Simulation summary

Si8 Ta5 Ti3 (Cm) / GGA-PBEsol / volume: 15 A^3/atom
Pt1 Rh2 Ru1 (I4/mmm), (100) surface plane, thickness t = 5.7 Å / r²SCAN / D(E) averaged from about 0.2 eV below to about 0.2 eV above E$_F$: 1.327 states/eV per atom
Co1 Ge2 Ru1 Sr1 (I$\bar{4}$m2), point defect Ru$_{i}^{×}$, 25-atom cell, μ$_i$ = μ$_i$(pure element) / MACE-MPA-0 (machine-learned potential) / ΔE$_f$: 2.2 eV
Ag2 Al1 Y3 (P$\bar{3}$m1), (10$\bar{1}$0) surface plane, thickness t = 8.7 Å / HSE / electron work function: 2.9 eV
Cs8SeCl5Br2 (Imma), middle pair / r²SCAN / total magnetization of the cell: 2 Bohr magnetons / maximum local spin moment: 0.863 Bohr magnetons / energy of the pair relative to the two isolated defects: 0.014 eV
Ag1 Cd1 Cu1 S2 Si1 Te2 (C2) / r²SCAN / calculated band gap: 0.6 eV
Fe2 Ni3 Pt4 (C2/m) / GGA-PBEsol / magnetic moment per atom: 1.0 μB/atom
Fe14AlSi (P4/mmm) / BEEF-vdW / D(E) averaged from about 0.4 eV below to about 0.4 eV above E$_F$: 0.848 states/eV per atom / DOS spin polarization near E$_F$: -23.29 % / maximum local spin moment: 2.486 Bohr magnetons
Al1 Hf1 O6 Sr2 (Fm$\bar{3}$m), point defect V$_{Hf}^{×}$, cell size N$_{atoms}$ = 40 / r²SCAN-L / D(E) averaged from about 0.4 eV below to about 0.4 eV above E$_F$: 0.827 states/eV per atom
Co8 Fe2 Mn1 Ni1 (Cmm2), (010) surface plane, thickness t = 10.5 Å / r²SCAN / electron work function: 4.4 eV
Ni4 Pd2 Pt1 (R3m) / r²SCAN / D(E) averaged from about 0.4 eV below to about 0.4 eV above E$_F$: 0.860 states/eV per atom / DOS spin polarization near E$_F$: -62.79 % / maximum local spin moment: 0.990 Bohr magnetons
CaY2Ru, (110) film, about 10 Å thick (on the ordered crystal's own axes), with Mg for the outermost Ca / GGA-PBEsol / D(E) averaged from about 0.2 eV below to about 0.2 eV above E$_F$: 0.899 states/eV per atom
Al4 As2 Ga1 Sb3 (I$\bar{4}$m2), (100) surface plane, thickness t = 8.4 Å / HISS / calculated smallest valence-to-conduction band gap at the same k-point: 1.743 eV
FeCo6Ga5 (Cmmm), (010) surface, 12.1 Å film / r²SCAN (remark: doubtful) / electron work function: 4.6 eV
Au3 Cu1 Ni2 Sn6 (P$\bar{3}$m1), point defect Cu$_{Au}^{×}$ (next to 1 Cu, 1 Ni and 6 Sn), 36-atom cell, μ$_i$ = μ$_i$(pure element) / BLYP (remark: doubtful: it includes the strain energy of another functional's geometry) / ΔE$_f$: 0.0 eV
Y8SiAs4S3 (R-3m), neutral S-on-As antisite (site 1 of 2), 32-atom cell / r²SCAN / average outward breathing displacement of the defect's nearest neighbours: 0.011 Å / max. displacement of host atoms: 0.023 Å
Cs2PoI6 (Fm-3m), (111) surface, 13.5 Å film / HSE / calculated smallest valence-to-conduction band gap at the same k-point: 2.645 eV
Cr1 Mo2 N1 Pt1 (P4/mmm), point defect Mo$_{Pt}^{×}$, cell size N$_{atoms}$ = 30 / r²SCAN+rVV10 (remark: doubtful) / D(E) averaged from about 0.4 eV below to about 0.4 eV above E$_F$: 0.662 states/eV per atom / DOS spin polarization near E$_F$: -4.83 % / total magnetization of the cell: 7.763 Bohr magnetons / maximum local spin moment: 2.357 Bohr magnetons
As2 Cd1 (I4$_1$22), point defect Pt$_{Cd}$, substitution level 1/8 / HSE / energy of substitution: 0.7 eV
Au1 Cu2 Zn1 (I$\bar{4}$m2) / HSEsol / D(E) averaged from about 0.2 eV below to about 0.2 eV above E$_F$: 0.231 states/eV per atom / Fermi velocity averaged over the Fermi surface: 14.06 10⁵ m/s
Cr1 Mg1 O4 (C2/m), point defect N$_{O}$ (site 3 of 5), substitution level 1/32 / PBE0 / calculated largest energy gap near the Fermi level: 3.179 eV / calculated E$_{gap}$ (HOMO-LUMO): 3.179 eV / total magnetization of the cell: 1 Bohr magnetons / maximum local spin moment: 0.571 Bohr magnetons
C1 Mo2 Ta1, (11$\bar{2}$0)-oriented slab, roughly 8 angstroms thick, using the ordered phase's crystallographic axes / GGA-PBEsol / D(E) averaged from about 0.2 eV below to about 0.2 eV above E$_F$: 0.855 states/eV per atom
Hf2 Mn1 O3 (P$\bar{6}$2c) / r²SCAN+rVV10 / volume: 12 A^3/atom
Ca1 In4 Ir1 (Pmma), (001) surface plane, thickness t = 14.9 Å / HSE (remark: doubtful: it includes the strain energy of another functional's geometry) / surface energy σ: 1.0 J/m²